First-principles data

Compound	Space group	Method	Result	observed
cubic Cd3Co3Fe2O12	Ia-3d	r2SCAN+U	net magnetization 0.25 μB per atom	-
NiMn2S3	P6322	r2SCAN+rVV10	V/N 16.0 A^3/atom	-
AgGeIO6	P312	r2SCAN	net magnetization 0.00 μB per atom	-
MnO2	Fd-3m	r2SCAN+U	enthalpy of formation -1.77 eV per atom	MnO2 (TiO2 type): formation enthalpy = -520 kJ/mol
monoclinic CsBi2F7	C2/c	PBE	enthalpy of formation -2.49 eV per atom	-
AcPaO4	R-3m	r2SCAN	crystallographic density Dx 9.69 g cm⁻³; cohesive energy of the solid 7.49 eV per atom	-
tetragonal AlSbO4 (aluminium antimonate)	I41md	r2SCAN	theoretical electronic band gap 2.35 eV	-
anti-Ruddlesden-Popper Ca4Sb2O	-	r2SCAN	theoretical electronic band gap 1.27 eV	-
tetragonal Na2Cr3Si2O8	I4	r2SCAN+U	V/N 12.2 A^3/atom	-
cubic NaAu (sodium auride)	Fd-3m	PBE	net magnetization 0.00 μB per atom	-
triclinic CsTlSn2Te6	P1	HSEsol	theoretical electronic band gap 1.50 eV	-
cubic Sr3PBr3	Pm-3m	r2SCAN+rVV10	crystallographic density Dx 3.78 g cm⁻³; energy relative to the most stable decomposition products 8 meV/atom; cohesive energy of the solid 4.06 eV per atom	-
Mn4Fe2BeAl	Pmm2	r2SCAN+rVV10	V/N 12.0 A^3/atom	-
monoclinic Li2Fe2O5	C2/m	r2SCAN+U	crystallographic density Dx 3.94 g cm⁻³; energy relative to the most stable decomposition products 94 meV/atom	-
orthorhombic RbOH (rubidium hydroxide)	Cmcm	r2SCAN	V/N 16.6 A^3/atom	-
cubic NaBeP	P213	r2SCANh	theoretical smallest direct gap 2.44 eV; crystallographic density Dx 2.01 g cm⁻³; energy relative to the most stable decomposition products 172 meV/atom	-
cubic MoF3 (molybdenum(III) fluoride)	Pm-3m	PBE	crystallographic density Dx 3.69 g cm⁻³; cohesive energy of the solid 4.67 eV per atom	MoF3 (VF3 type, rhombohedral, R-3c): density = 4.64 g/cm³ (powder, directly observed density, not X-ray)
C14 ScFe2	P63/mmc	PBE	crystallographic density Dx 6.19 g cm⁻³; energy relative to the most stable decomposition products 21 meV/atom; cohesive energy of the solid 4.91 eV per atom; D(EF) 0.74 per eV per atom	-
tetragonal Na2CuFeO4	I-4	r2SCAN+U	largest local moment 3.69 Bohr magnetons; saturation magnetization 0.00 T; energy advantage of parallel spin alignment over the best alternative arrangement -42 meV per magnetic atom	-
trigonal Bi2C40(CO3)3	P3	r2SCAN+rVV10	crystallographic density Dx 3.42 g cm⁻³; energy relative to the most stable decomposition products 16 meV/atom; cohesive energy of the solid 7.07 eV per atom; D(EF) 0.00 per eV per atom	-
NaBi(SeO4)2	C2/m	HSE06	V/N 16.3 A^3/atom	-
monoclinic SbAsO4	P21/m	r2SCAN+rVV10	crystallographic density Dx 4.94 g cm⁻³; energy relative to the most stable decomposition products 30 meV/atom; cohesive energy of the solid 4.29 eV per atom	-
orthorhombic LaGd3Mg2Ni3	Amm2	r2SCAN	crystallographic density Dx 6.65 g cm⁻³; cohesive energy of the solid 3.94 eV per atom; D(EF) 0.737 per eV per atom	-
orthorhombic Rb2Mn3Cl12	Fmmm	PBE	enthalpy of formation -1.17 eV per atom	-
stannite CuZn2InS4	-	r2SCAN	crystallographic density Dx 4.46 g cm⁻³; energy relative to the most stable decomposition products 5 meV/atom; cohesive energy of the solid 3.43 eV per atom	-
MnB4O7	F-43m	r2SCAN	net magnetization 0.00 μB per atom	-
monoclinic Tl2CuBeCl6	P21/m	r2SCAN+rVV10	net magnetization 0.00 μB per atom	-
Eu2HOBr	Cmme	r2SCAN	V/N 21.0 A^3/atom	-
monoclinic CdGaAlTe4	Pc	r2SCAN	crystallographic density Dx 5.17 g cm⁻³; energy relative to the most stable decomposition products 7 meV/atom; cohesive energy of the solid 2.89 eV per atom	-
CoPa2O6	C2/c	r2SCAN+U	largest local moment 2.62 Bohr magnetons; saturation magnetization 0.00 T; energy advantage of parallel spin alignment over the best alternative arrangement -1 meV per magnetic atom	-
ThPb	I41/amd	r2SCAN	enthalpy of formation -0.35 eV per atom	-
CsTeO2F	Cm	r2SCANh	theoretical electronic band gap 3.44 eV	-